Simulation summary

alpha-aluminum(III) oxide (R$\bar{3}$c), substitutional Hf on the Al site complexed with substitutional Si on the Al site (Hf$_{\mathrm{Al}}$–Si$_{\mathrm{Al}}$), most stable configuration of each charge state by DD-r2SCAN (remark: the pair may not be bound; not checked against measurements) => lowest diagonal component of the elastic dipole tensor in its principal axes, for charge state +2 and a Fermi level at the valence band edge (positive if it swells the crystal) 8.3 eV, middle principal elastic dipole moment at charge +2, Fermi level at VBM (sign convention: positive expands the crystal) 11.3 eV, maximum eigenvalue of the elastic dipole tensor P$_{ij}$ for q = +2 and E$_F$ = E$_{VBM}$ (positive = expansive) 23.7 eV
4H-carborundum, substitutional B on the Si site complexed with substitutional Sc on the Si site (B$_{\mathrm{Si}}$–Sc$_{\mathrm{Si}}$), most stable configuration of each charge state by HSE06 (remark: the pair may not be bound; not checked against measurements) => lowest diagonal component of the elastic dipole tensor in its principal axes, for charge state -2 and a Fermi level at the valence band edge (positive if it swells the crystal) 4.8 eV, middle principal elastic dipole moment at charge -2, Fermi level at VBM (sign convention: positive expands the crystal) 4.9 eV, maximum eigenvalue of the elastic dipole tensor P$_{ij}$ for q = -2 and E$_F$ = E$_{VBM}$ (positive = expansive) 6.5 eV
monoclinic ZrO2 (P21/c), Nb on Zr's site next to interstitial O, in its lowest form at each charge by DD-r2SCAN (remark: the supercell may bias an open shell's anisotropy; not checked against measurements) => lowest diagonal component of the elastic dipole tensor in its principal axes, for charge state -2 and a Fermi level at the valence band edge (positive if it swells the crystal) -3.4 eV, middle principal elastic dipole moment at charge -2, Fermi level at VBM (sign convention: positive expands the crystal) -0.4 eV, maximum eigenvalue of the elastic dipole tensor P$_{ij}$ for q = -2 and E$_F$ = E$_{VBM}$ (positive = expansive) 6.9 eV
α-quartz silicon(IV) oxide (P3$_2$21), substitutional F on the O site complexed with substitutional S on the O site (F$_{\mathrm{O}}$–S$_{\mathrm{O}}$), most stable configuration of each charge state by DD-r2SCAN (remark: not checked against measurements) => lowest diagonal component of the elastic dipole tensor in its principal axes, for charge state -1 and a Fermi level at the valence band edge (positive if it swells the crystal) -4.2 eV, middle principal elastic dipole moment at charge -1, Fermi level at VBM (sign convention: positive expands the crystal) 4.2 eV, maximum eigenvalue of the elastic dipole tensor P$_{ij}$ for q = -1 and E$_F$ = E$_{VBM}$ (positive = expansive) 12.7 eV